DFT results

Formula & Symmetry & System & Theory & Remark & Result \\
\hline
monoclinic ZrO$_2$ & P2$_1$/c, No. 14 & vacancy on the Zr sublattice, charge -1, spin 1/2, about C1 symmetry, nucleus: O with 1 O at 1.31 Å and 2 Zr at 2.20 to 2.39 Å, 1.31 Å from the atom with the most spin & HSE06 & the state is in doubt & l = 1 component of the spin population in the atom's PAW sphere 0.258 electrons \\
isolated neutral S–S atom pair & - & most stable electronic state found within the spin-unrestricted approach & scalar-relativistic r²SCAN & - & number of unpaired electrons (n$_α$ − n$_β$) at r = 0.9 Å 2; number of unpaired electrons (n$_α$ − n$_β$) at r = 1 Å 2; number of unpaired electrons (n$_α$ − n$_β$) at r = 1.1 Å 2; number of unpaired electrons (n$_α$ − n$_β$) at r = 1.2 Å 2; number of unpaired electrons (n$_α$ − n$_β$) at r = 1.3 Å 2; number of unpaired electrons (n$_α$ − n$_β$) at r = 1.4 Å 2 \\
layered hexagonal (held flat) Al0.75Sc0.25N with Ga on 8.33% of the cation sites & - & clamped to the wurtzite phase's (0001) plane at +1% biaxial strain, one quasi-random Al32Sc12Ga4N48 cell & r2SCAN & not checked against measurements & total energy difference with respect to the wurtzite-phase film 250.2 meV per formula unit \\
hydrolysis of the Ta–O bond in the Ta$_2$O$_5$ cluster model TaO(OH)$_2$-OTaO(OH)$_2$ by H2O in aqueous solution & - & hydrolysis pathway, in pure water, 3 extra water molecules treated explicitly & r²SCAN-D4/SMD//B3LYP-D4 & this method missed its lab check; the change with temperature is unreliable; the metal has fewer neighbors than in many solids, so may react far more easily than its film; the metal may hold too few waters; ωB97M-V's barriers on metals are below measured ones; forms with a further bridge, which can be much lower, were left out & log10 of the reaction rate per bond in 1/s from the Eyring equation for pure water at 80 °C 3.5; log10 of the reaction rate per bond in 1/s from the Eyring equation for pure water at 160 °C 5.2 \\
Si(100)-(2×1), with one F on each dimer atom & - & etch step (*Si)SiF3 + *Si-F → *Si + *Si + SiF4(g) (SiF4 leaving, with a neighbour's F; once the site has reacted with 2 F2), 1.18 nm² cell & rev-vdW-DF2//r²SCAN+rVV10 & r2SCAN+rVV10 missed its lab check on desorption & net reaction energy after product desorption 0.60 eV; desorption energy (E$_{des}$) of the gas-phase product 0.31 eV \\
gaseous TeH(vinyl) & - & - & PBE0-D3(BJ) & - & Te-H bond distance, center to ligand 1.658 Å; Te-C bond distance, center to ligand 2.094 Å; IAO partial charge of the central Te atom 0.20 e; q(Te) of the central atom from Bader analysis 0.49 e \\
dissociative (e,2e) reaction of gas-phase ScOBr leading to neutral ScO and the Br⁺ ion & - & - & PBE0-D3(BJ)//ωB97X-D3(BJ) & not checked against measurements & thermodynamic threshold energy at 0 K 15.87 eV \\
bare Cu(111) versus methylated amorphous SiO2 (a model of SiOCH), with 2.8 Si-CH3 and 1.4 OH per nm² & - & initial uptake of bis(cyclopentadienyl)ruthenium after the inhibitor butylphosphonic acid (100 Pa; a full layer wherever it stays), precursor at 10 Pa & transition-state theory on r²SCAN+rVV10 (no better than guessing on published processes) & this method missed its lab check on sticking probabilities; first steps on ideal surfaces, not a film's selectivity; one patch of a glass that a learned potential made; the slab may have a lower form; this approach missed its lab check on selectivity; uptake on Cu(111) is rough & log10 of the ratio of the uptake rate on Cu(111) to that on SiOCH at 150 °C -28.6; log10 of the ratio of the uptake rate on Cu(111) to that on SiOCH at 250 °C -23.0; log10 of the ratio of the uptake rate on Cu(111) to that on SiOCH at 350 °C -19.2 \\
α-quartz SiO$_2$ & - & B interstitial defect, charge +3, C2 symmetry, local vibrational mode: the 2nd highest of 4, in a phonon gap & r2SCAN & - & KE(O)/KE(mode) for O at 1.51 Å from defect B (maximum over 3 such atoms) 0.27; normalized kinetic energy distribution (KED) weight in the mode for a neighboring O atom 1.52 Å away from the defect's B 0.27; fraction of the mode's kinetic energy localized on the defect's B atom 0.21; mode kinetic energy fraction on O at 1.51 Å from the defect B atom (2nd highest value among 3 such neighbors) 0.06; fraction of the mode's kinetic energy on an O atom 1.51 Å from the defect's B (3rd largest fraction among 3 such atoms) 0.06; tilt of the defect B atom's oscillation direction away from the c-axis 90 degrees \\
HfSiO$_4$ & I4$_1$/amd, No. 141 & Si-site P & r²SCAN with HSE06 band edges & the host's gap may be too narrow; this method missed its lab check & (-1/+1) CTL above the VBM 5.64 eV; (-1/+1) CTL below the CBM 1.61 eV \\
a-In–Ga–Zn–O with cation ratio In:Ga:Zn = 10:1:1 & - & 105 O atoms, pristine, quenched model 1 & r2SCAN & such values missed their lab check; a learned potential made the glass & average magnitude of the ¹⁷O quadrupole coupling constant C_Q over all O atoms 3.03 MHz; mean oxygen-17 quadrupolar coupling magnitude C_Q for the 38 atoms with 3 metal nearest neighbours 4.49 MHz; mean oxygen-17 quadrupolar coupling magnitude C_Q for the 67 atoms with 4 metal nearest neighbours 2.21 MHz \\
amorphous Si3N4 with 4.3 NH2 and 4.3 NH per nm² & - & reaction [C2H4S2]H* + MoO2Cl2 → [C2H4S2]MoO2Cl* + HCl at a full inhibitor layer of 1,2-ethanedithiol (bound by ethanedithiol + NH2* → C2H5S2* + NH3; 3.4 per nm²), less one molecule per cell,, 1.16 nm² cell, gas at 10 Pa & transition-state theory on HSE06-D3(BJ)//r²SCAN+rVV10 & not checked against measurements; its edge-sharing tetrahedra may be unusually reactive; one patch of a glass that a learned potential made; the reference layer relaxed to a lower form; the slab has a lower form; with estimated vibrations & Arrhenius activation energy at 400 °C, relative to the adsorbed state 1.16 eV; log10 k$_{fwd}$ (k$_{fwd}$ in s⁻¹, adsorbed reactant) at 400 °C 5.7; decadic logarithm of the reverse reaction rate constant, k in s⁻¹, at 400 °C 10.5; log10 of the reaction probability per surface collision at 400 °C -5.1 \\
rock salt AlN with La on 4.17% of the cation sites & - & stress-free, one quasi-random Al46La2N48 cell & r²SCAN+rVV10 & - & mean Bader charge on Al atoms 2.53 e; mean Bader charge on La atoms 1.74 e; mean Bader charge on N atoms -2.50 e \\
gaseous CHF2CF2CHF2 & - & name: 1,1,2,2,3,3-hexafluoropropane & PBE0-D3(BJ)//ωB97X-D3(BJ) & not checked against measurements; the ion is at best metastable & AEA (anion consists of loosely bound fragments) -0.03 eV; anion vertical detachment energy (anion consists of loosely bound fragments) 4.66 eV \\
glassy CaMgSi$_2$O$_6$ & - & reaction Si-O + H2O → Si-OH + H-O of one molecule with one Si-O bond, one site chosen for a low-lying TS, d(Si–O) = 1.7 Å, ∠Si–O–Si = 126°, 5 O on the attacked Si, 2 Si on the leaving O & r²SCAN+rVV10 & this method missed its lab check on reaction energies; a learned potential made the glass; other bonds change too; the search is unsure in glasses with a metal & ΔG$_{rxn}$ (25 °C, each gas at 1 bar) -0.31 eV; ΔG$_{rxn}$ (400 °C, each gas at 1 bar) 0.33 eV; ΔG$_{rxn}$ (900 °C, each gas at 1 bar) 1.14 eV \\
clean W(110) & - & reaction [CH3S]* + HfCp(NMe2)3 → NMe2* + [CH3S]Hf(C5H5)(NMe2)2 (HfCp(NMe2)3 = (cyclopentadienyl)tris(dimethylamido)hafnium) at a full inhibitor layer of methanethiol (bound by MeSH → CH3S* + ½ H2; 8.1 per nm²), surface cell area 1.48 nm², p = 10 Pa & transition-state theory on rev-vdW-DF2//r²SCAN+rVV10 & not checked against measurements; from a constrained structure, not a true saddle; the final products' energy is unknown; with estimated vibrations & log10 of the net rate per site in s⁻¹ at 150 °C, for this reaction in the absence of competing ones -67.5; log10 of the net rate per site in s⁻¹ at 250 °C, for this reaction in the absence of competing ones -56.0; log10 of the net rate per site in s⁻¹ at 350 °C, for this reaction in the absence of competing ones -48.1 \\